We ran DFT (r2SCAN) on the (110) face of tetragonal BaAu2Si (space group I4_1/amd) (5.6 Å film) and found that its workfunction is 3.71 eV. We ran DFT (r2SCAN) on the (100) face of tetragonal LaPd7As2 (space group I4/mmm) (8.3 Å film) and found that its surface formation energy is 1.11 J/m^2. When monoclinic Zn2SnGeN4 (space group Pc) is calculated with DFT (r2SCAN), the hole conductivity effective mass (directional harmonic mean) is 0.431 m_0 and the energy relative to the composition-weighted average of ZnGeN2 and ZnSnN2 in their Pna21 forms is 4.613 meV per atom. We ran r²SCAN+D3(BJ) on a neutral native copper interstitial in monoclinic CuI2O6 (space group P2_1/m) (36-atom cell) and found that its maximum host-atom displacement is 0.517 Å. When a neutral boron interstitial in rhombohedral Ba2Pd6GeAs (space group R-3m) (30-atom cell, from the pure elements) is calculated with hybrid DFT (HSE06) (remark: doubtful: it includes the strain energy of another functional's geometry), the defect formation enthalpy ΔH_f is 1.74 eV. We ran DFT (PBEsol) on a neutral cobalt vacancy in tetragonal Y2Co2Zn (space group P4/mbm) (30-atom cell) (remark: doubtful) and found that its total magnetic moment per cell is 0.790 μB. We ran PBEsol+SOC on Cd substituting for Zn in SrAu2Zn2 (space group I4/mmm) (25% Cd) and found that its DOS near E_F (about ±0.4 eV) is 0.412 states/eV per atom. When a rhenium-on-titanium substitution in C15 TiCo2 (space group Fd-3m) (12.5% Re) is calculated with DFT (r2SCAN), the DOS near E_F (about ±0.4 eV) is 1.006 states/eV per atom, the spin polarization around the Fermi energy is -46.16 %, the total magnetic moment per cell is 17.94 μB and the max. atomic spin moment m_s is 1.614 μB. We ran v2-sregTM on Ba2Pd6SiAs (space group R-3m) and found that its DOS near E_F (about ±0.2 eV) is 0.423 states/eV per atom. When a neutral aluminum vacancy in tetragonal ScTiCu4GaAl (space group P4/mmm) (32-atom cell) is calculated with DFT-LDA, the DOS near E_F (about ±0.4 eV) is 0.388 states/eV per atom. When La substituting for Ca in CaIn2Bi2 (space group P63/mmc) (1 in 6) is calculated with DFT (PBEsol), the cell parameter a is 4.588 Å, the c lattice constant is 18.65 Å, the average bond length at the dopant site (6 nearest neighbors) is 3.297 Å and the relative change in volume per atom is 1.285 %. We ran PET-OMat-S (machine-learned potential) on a neutral lithium interstitial in monoclinic Ge2Si (space group P2_1) (24-atom cell, Si-rich) and found that its defect formation enthalpy ΔH_f is 0.10 eV. When rhombohedral V2GaC (space group R3m) is calculated with TPSS, the DOS near E_F (about ±0.4 eV) is 0.534 states/eV per atom. We ran DFT (PBEsol) on neutral lead on the iron site in trigonal Ba3Fe2PbO9 (space group P-3m1) (30-atom cell) and found that its DOS near E_F (about ±0.4 eV) is 0.245 states/eV per atom, its spin polarization around the Fermi energy is -43.22 %, its total magnetic moment per cell is 11.27 μB and its max. atomic spin moment m_s is 3.036 μB. When the (100) face of orthorhombic Cd5Se2Te3 (space group Imm2) (9.0 Å film) is calculated with bond-order (force field), the surface formation energy is 0.63 J/m^2. We ran DFT (PBEsol) on tetragonal TaNbCrFe (space group P4mm) (remark: without LO-TO splitting) and found that its highest Γ-point phonon frequency is 295 cm⁻¹. When the (110) face of tetragonal Ir2CuZn (space group P4mm) (5.7 Å film) is calculated with BEEF-vdW, the DOS near E_F (about ±0.2 eV) is 0.960 states/eV per atom. When Bi substituting for Zr in ZrPdSi (space group Pnma) (1 in 8) is calculated with DFT (r2SCAN), the cell parameter a is 6.663 Å, the b-axis lattice constant is 3.953 Å, the c lattice constant is 7.657 Å, the average bond length at the dopant site (15 nearest neighbors) is 3.139 Å and the relative change in volume per atom is 2.409 %. We ran HSE12s on a tin-on-hafnium substitution (next to 2 S and 4 Se) in a sheet of Hf2Zr3S7Se3 (1 in 4) and found that its calculated widest band gap in the vicinity of the Fermi level is 1.328 eV and its calculated E_LUMO − E_HOMO is 1.328 eV. We ran r²SCAN+SOC on tetragonal PdAuSn (space group I4mm) (remark: doubtful: it includes the strain energy of another functional's geometry) and found that its E_f is -0.25 eV/atom. When a zirconium-on-hafnium substitution in hexagonal Hf2NiAl3 (space group P6_3/mmc) (1 in 12) is calculated with MACE-MPA-0 (machine-learned potential), the substitution energy is -0.19 eV. When an iodine-on-selenium substitution in tetragonal Mg2CdZnSe4 (space group I-42m) (1 in 16) is calculated with DFT-LDA, the calculated widest band gap in the vicinity of the Fermi level is 1.368 eV and the calculated E_LUMO − E_HOMO is 0.000 eV. We ran DFT (PBEsol) on the (11-20) face of rhombohedral AuCuSn2 (space group R-3) (7.3 Å film) and found that its surface formation energy is 0.85 J/m^2. When an arsenic-on-phosphorus substitution in rhombohedral Rb2K2HgP2 (space group R-3m) (1 in 8) is calculated with DFT (r2SCAN), the cell parameter a is 5.747 Å, the c lattice constant is 28.17 Å, the mean dopant–nearest-neighbour distance is 2.485 Å and the relative change in volume per atom is 0.835 %.